First-principles data

rhombohedral Lu₆CoO₁₂ [R3̄] was studied in optB88-vdW, where its electronic density of states near the Fermi level (within about 0.4 eV) equals 0.616 states/eV per atom, its spin polarisation of the electronic states near the Fermi level equals -44.00 % and its largest atomic spin magnetic moment equals 1.320 μB.

Within DFT (PBEsol), monoclinic AuSn [P2/m] is found to have an electronic density of states near the Fermi level (within about 0.4 eV) of 0.401 states/eV per atom.

Within DFT (r2SCAN), tetragonal PbGeTe₄ [I422] is found to have an electronic density of states near the Fermi level (within about 0.4 eV) of 0.183 states/eV per atom and a highest zone-center phonon frequency of the computed cell of 176.4 1/cm.

Within DFT (r2SCAN), tetragonal Co₂NiMgC [P4/mmm] (remark: doubtful: the cells may be in different spin or electronic states, so their differences needn't come from the stated change) is found to have an electronic density of states near the Fermi level (within about 0.4 eV) of 0.719 states/eV per atom and an energy of mixing ΔE_mix (reference states: Co₃MgC and Ni₃MgC, both in space group Pm3̄m) of 11.54 meV per atom.

Within HSE03, TaRu2Pt [C2/m] is found to have an electronic density of states near the Fermi level (within about 0.4 eV) of 0.521 states/eV per atom.

Within HSEsol, rhombohedral Ti₂CrMo₃ [R3̄m] is found to have an electronic density of states near the Fermi level (within about 0.4 eV) of 0.424 states/eV per atom, a highest zone-center phonon frequency of the computed cell of 388.1 1/cm and an energy of mixing ΔE_mix (reference states: TiCr₂ and TiMo₂, both in space group Fd3̄m) of 15.65 meV per atom.

monoclinic FePtNi₁₀ [C2/m] was studied in MGGAC, where its electronic density of states near the Fermi level (within about 0.4 eV) equals 0.708 states/eV per atom, its spin polarisation of the electronic states near the Fermi level equals -60.95 % and its largest atomic spin magnetic moment equals 3.265 μB.

tetragonal ZnAl₄Si [I4₁/amd] was studied in mBEEF, where its electronic density of states near the Fermi level (within about 0.4 eV) equals 0.360 states/eV per atom.

Within rev-vdW-DF2, Mg3Pt2Au [P4/mmm] is found to have an electronic density of states near the Fermi level (within about 0.4 eV) of 0.259 states/eV per atom.

orthorhombic CaPdGa₂Sn [Fmm2] was studied in DFT (r2SCAN), where its electronic density of states near the Fermi level (within about 0.4 eV) equals 0.323 states/eV per atom.

Within DFT (PBEsol), Cu3PtCd8 [Pm-3m] is found to have an electronic density of states near the Fermi level (within about 0.4 eV) of 0.398 states/eV per atom, a G_Hill of 9.28 GPa, a modulus of elasticity (Hill average) of 26.78 GPa, a highest zone-center phonon frequency of the computed cell of 176.7 1/cm, an energy of mixing ΔE_mix (reference states: PtCd₂ and CuCd₂, both in space group Fm3̄m) of 7.642 meV per atom and a νH of 0.442.

cubic Cd₃PbS₄ [Pm3̄m] was studied in DFT (r2SCAN), where its electronic density of states near the Fermi level (within about 0.4 eV) equals 0.104 states/eV per atom and its highest zone-center phonon frequency of the computed cell equals 223.6 1/cm.

monoclinic SrCaLa₂Pd₄As₄ [C2/m] was studied in BEEF-vdW, where its electronic density of states near the Fermi level (within about 0.4 eV) equals 0.397 states/eV per atom and its energy of mixing ΔE_mix (reference states: SrLaPd₂As₂ and CaLaPd₂As₂, both in space group P3̄m1) equals 4.215 meV per atom.

Within r2SCAN+SOC, tetragonal ZrPdAg [I4mm] is found to have an electronic density of states near the Fermi level (within about 0.4 eV) of 0.430 states/eV per atom.

Within hybrid DFT (HSE06), cubic Nb₄Rh₄Sn₃Sb [P4̄3m] (+1% biaxial strain parallel to (111)) is found to have an electronic density of states near the Fermi level (within about 0.4 eV) of 0.729 states/eV per atom, a strain energy per atom of 3.317 meV per atom and an average in-plane stress (tensile positive) of 2.696 GPa.

triclinic Hf₃STe₄Se [P1] was studied in rVV10, where its electronic density of states near the Fermi level (within about 0.4 eV) equals 0.201 states/eV per atom and its energy of mixing ΔE_mix (reference states: Hf₃SSe₅ and Hf₃STe₅, both in space group R3) equals 4.238 meV per atom.

Within DFT (LDA), monoclinic Mg₂CdSc₆In₃ [C2/m] (+2.4% biaxial strain parallel to (100)) is found to have an electronic density of states near the Fermi level (within about 0.4 eV) of 0.872 states/eV per atom, a strain energy per atom of 5.932 meV per atom and an average in-plane stress (tensile positive) of 1.333 GPa.

Within DFT (LDA), Ga4Bi3Sb [P-43m] is found to have an electronic density of states near the Fermi level (within about 0.4 eV) of 0.084 states/eV per atom and an energy of mixing ΔE_mix (reference states: GaSb and GaBi, both in space group F4̄3m) of 4.706 meV per atom.

tetragonal Ca₂Ag₃AuIn₂ [P4̄m2] was studied in hybrid DFT (HSE06), where its electronic density of states near the Fermi level (within about 0.4 eV) equals 0.347 states/eV per atom, its highest zone-center phonon frequency of the computed cell equals 198.8 1/cm and its energy of mixing ΔE_mix (reference states: CaAg₂In and CaAu₂In, both in space group Fm3̄m) equals -4.617 meV per atom.

Within r2SCAN+SOC, Sr2Mo4SiGe3C2 [I4mm] is found to have an electronic density of states near the Fermi level (within about 0.4 eV) of 0.441 states/eV per atom and an energy of mixing ΔE_mix (reference states: SrMo₂Si₂C and SrMo₂Ge₂C, both in space group P4/mmm) of -1.018 meV per atom.

Within DFT (r2SCAN), orthorhombic Sc₉Hf₂Zr [Immm] ([010] axis strained uniaxially by -0.75%) is found to have an electronic density of states near the Fermi level (within about 0.4 eV) of 1.496 states/eV per atom, a strain energy per atom of 0.060 meV per atom and a uniaxial normal stress (compression negative) of -0.290 GPa.

Within PBEsol+D3(BJ), orthorhombic HgTe [C222] is found to have an electronic density of states near the Fermi level (within about 0.4 eV) of 0.082 states/eV per atom.

orthorhombic MnCd₃O₄ [Pmmm] was studied in AM05, where its electronic density of states near the Fermi level (within about 0.4 eV) equals 0.116 states/eV per atom and its largest atomic spin magnetic moment equals 4.334 μB.

Within DFT (LDA), Ta8AlGaGe2 [P422] (-1.2% biaxial strain in the (001) plane) is found to have an electronic density of states near the Fermi level (within about 0.4 eV) of 0.588 states/eV per atom.

Within optPBE-vdW, trigonal TiNb₃S₅Se₃ [P3m1] is found to have an electronic density of states near the Fermi level (within about 0.4 eV) of 0.515 states/eV per atom.

Within optB88-vdW, RhPt5 [P4/mmm] is found to have an electronic density of states near the Fermi level (within about 0.4 eV) of 1.617 states/eV per atom.

orthorhombic W₁₀CuAg [Immm] was studied in r2SCAN+SOC, where its electronic density of states near the Fermi level (within about 0.4 eV) equals 0.693 states/eV per atom.

Within rev-vdW-DF2, monoclinic FeTaTeSe₂ [Pm] (remark: not the ground state) is found to have an electronic density of states near the Fermi level (within about 0.4 eV) of 0.662 states/eV per atom, a spin polarisation of the electronic states near the Fermi level of -27.64 % and a largest atomic spin magnetic moment of 2.324 μB.

rhombohedral PbSi₆C₂Ge₅ [R3m] was studied in DFT (r2SCAN), where its electronic density of states near the Fermi level (within about 0.4 eV) equals 0.066 states/eV per atom.

Ni6In5Sn [R32] (+1.5% shear strain between [0001] and [1-100]) was studied in rMS-RPBEl, where its electronic density of states near the Fermi level (within about 0.4 eV) equals 0.524 states/eV per atom.

Within DFT (LDA), In4BiN3 [P-43m] is found to have an electronic density of states near the Fermi level (within about 0.4 eV) of 0.446 states/eV per atom and an energy of mixing ΔE_mix (reference states: InN and InBi, both in space group F4̄3m) of 382.6 meV per atom.

Within hybrid DFT (HSE06), orthorhombic CoGe [Pnma] is found to have an electronic density of states near the Fermi level (within about 0.4 eV) of 0.343 states/eV per atom.